compound & symmetry & system & theory & remark & result \\
\hline
wurtzite GaN & P63mc & Sb_Ga defect, charge 0, atom: N with 4 Ga at 1.89 to 2.22 Å, 2.7 Å from the defect & r²SCAN & - & ground-state partial charge on nitrogen from Bader analysis -1.63 e; Δq_Bader(N) relative to the pristine bulk -0.02 e \\
dissociation of SiI2N(C(CH3)(NCH3))(CH3)* into SiIN(C(CH3)(NCH3))(CH3)* and I* on Co/Si-terminated CoSi(100) & - & - & RPBE//rev-vdW-DF2 & the saddle has no imaginary mode on a rigid slab & transition-state energy relative to the adsorbed reactant 0.17 eV \\
fluorosilicate glass (SiOF) with 7% F (modelled as Si36F8O68) & - & one HCl molecule, at one cell's lowest site, centred 3.09 Å from the nearest atom of the undisturbed glass, closest contact H to O 2.14 Å, at rest & r2SCAN+rVV10 & the glass is a bond-switching model & net Bader charge on the molecule 0.01 e; molecular bond length 1.289 angstrom; maximum atomic displacement of the glass 0.30 angstrom; strain energy E_strain of the host glass 0.02 eV \\
electron-impact ion-pair formation of Li⁺ and F⁻ from gas-phase LiF & - & - & CCSD(T)//ωB97X-D3(BJ) & not checked against measurements & thermochemical threshold E_th(0 K) 7.94 eV \\
clean tungsten (110) surface & - & reaction Ru(acac)2(CO)2 → Ru(acac)(CO)2* + acac* (Ru(acac)2(CO)2 = bis(acetylacetonato)dicarbonylruthenium), surface cell area 1.48 nm², p = 10 Pa & transition-state theory on rev-vdW-DF2//r2SCAN+rVV10 & this method missed its lab check on sticking probabilities; crowded by its periodic images; the adsorbed molecule has a nearly broken bond; the saddle covers only part of the step & log10 of the first-order rate constant for reaction of the adsorbed species, in s⁻¹, at 250 °C 12.7; log10 of the one-way (forward) rate per site in s⁻¹ at 250 °C, with no reverse reaction 4.1 \\
amorphous In-Ga-Zn oxide (In:Ga:Zn = 1:3:2) & - & O atom (bonded to 3 Ga at 1.86 to 2.05 Å), defect-free, quenched sample 5 & r2SCAN with semicore states & such values missed their lab check; a learned potential made the glass; the sign means little, as η is near 1 & ¹⁷O C_Q 4.58 MHz \\
OSG (SiCOH) with a Si-CH2-Si to Si-O-Si ratio of 1:3 (Si32C16O48H32 cell) & - & reaction Si-C + HCl → Si-Cl + H-C of one molecule with one Si-C bond, attack on Si bonded to 3 O and 1 C, cleaving one typical 1.84 Å bond to C that carries 2 H and 2 Si, at 105°, 106° and 132° to that bond & rev-vdW-DF2 on r2SCAN+rVV10 geometries & barely checked against measurements; the glass is a bond-switching model; probably about 0.2 eV too low, to judge by coupled cluster on molecules & E_TS (vs. free gas + empty glass) 1.74 eV; reaction barrier measured from the molecule's most stable state beside the bond 2.10 eV \\
initially bare bixbyite In2O3(111), after replacing 1.7 O per nm² by S & - & 1.78 nm² cell & r2SCAN+rVV10 & from a provisional projection & mean S-In ICOHP for added S bonded to 3 In -4.12 eV; mean ICOBI per S–In bond, added S with 3 In neighbors 0.65 \\
[Ti(C4H3O6)(OH)2(H2O)]− in water & - & distorted octahedral, singlet, ligand bound by 1 alcohol O and 2 carboxyl O, protonated at alcohol O; ligand, in any protonation state: L-tartrate & B3LYP-D4/C-PCM with no outer waters & - & bond length from Ti to the ligand's alcohol O 1.863 Å; shortest Ti–O(carboxyl) bond length 2.104 angstrom; longest bond distance between Ti and a carboxyl O of the ligand 2.120 angstrom; smallest Ti–O bond length to a hydroxido ligand 1.837 angstrom; greatest titanium–oxygen distance to coordinated OH⁻ 1.842 angstrom; distance between titanium and the coordinated water oxygen 2.154 angstrom \\
slab model of the orthorhombic Pca21 Hf0.5Zr0.5O2 (111) surface (free-standing, 5 cation layers) & - & spontaneous polarization along c, Hf/Zr/Hf/Zr plane sequence, top and bottom surfaces each with 6 H2O added per 45 Å² & PBEsol on r2SCAN+rVV10 geometries & not checked against measurements; some molecules are loosely bound and turn easily; sensitive to the arrangement of H & electron potential energy in vacuum outside the positive polar surface minus that outside the negative one -2.54 eV \\
Zn at the Σ7 [0001] symmetric tilt grain boundary with (21-30) boundary plane in hcp Ru & - & substitutional at Ru site, 3.28 solute atoms/nm² & LAK + Landauer transport & the same calculation in r2SCAN missed its lab check on pure metals' clean boundaries; may not be converged & ΔRA relative to the clean boundary 0.228 fΩ m²; area-normalized resistance 0.807 fΩ m²; average probability of electron reflection 54.2 %; ballistic Landauer conductance per unit area 0.6714 ×10¹⁵ S/m² \\
bare TiN(100) & - & surface Ti atom (bonded to 5 N, and to Cl of the adsorbate; 0.1 Å above the adsorbate-free surface's top heavy atom) beside adsorbed atomic Cl, coverage 0.86 per nm² & r2SCAN on r2SCAN+rVV10 geometries & - & Bader effective charge of titanium in the ground state 1.93 e; Bader charge of Ti with the core hole (hole charge included) 1.56 e \\
nitrogen incorporated in place of oxygen in an amorphous oxide of In, Ga and Zn in the atomic ratio 5:1:6 & - & site average & DD-PBE0 & a learned potential made the glass; not checked against measurements, and a related check on crystals missed & reaction energy for filling the oxygen vacancy with ½N2 (charge state 0 → -1, Fermi level at the CBM, negative if favorable) 0.93 eV; reaction energy for filling the oxygen vacancy with ½N2 (charge state +2 → -1, Fermi level at the CBM, negative if favorable) 0.44 eV \\
gaseous V(OiPr)⁺ & - & cation of: isopropoxovanadium & ωB97M-V//ωB97X-D3(BJ) & - & ground-state spin multiplicity (2S + 1) 4 \\
gas-phase reaction CrBr → Cr + Br & - & - & PBE0-D3(BJ) & - & Cr-Br bond distance to the departing ligand in the reactant complex 2.339 angstrom; Σ(Wiberg-Mayer bond orders) to the leaving ligand 0.75; inverse compliance constant of the breaking bond 166 N/m; atoms-in-molecules (AIM) charge on the leaving ligand in the reactant -0.66 e; electronic dissociation energy with fragments kept at their geometries in the reactant 326 kJ/mol \\
CH2CH(ads) → CH2C(ads) + H(ads) on Si-terminated PtSi(011) (axes b < a < c) & - & - & harmonic transition-state theory on RPBE//rev-vdW-DF2 & the surface itself rearranges & base-10 logarithm of the per-site reverse rate constant in s⁻¹ at 300 °C and unit coverages 3.1 \\